DFT results

Within transition-state theory on r2SCAN on r2SCAN+rVV10 geometries, one Kr atom in SiO2 (amorphous, densified) (remark: not checked against measurements; the glass is a bond-switching model; uncertain by an order of magnitude or more; a real film may be far more permeable) is found to have a log10 of the permeation coefficient in mol/(m·s·Pa) (low-pressure limit, 25 °C, median of 5 cells) of -72.8, a log10 of the permeation coefficient in mol/(m·s·Pa) (low-pressure limit, 200 °C, median of 5 cells) of -51.3, a log10 of the permeation coefficient in mol/(m·s·Pa) (low-pressure limit, 400 °C, median of 5 cells) of -40.4 and a log10 of the permeation coefficient in mol/(m·s·Pa) (low-pressure limit, 900 °C, median of 5 cells) of -29.3.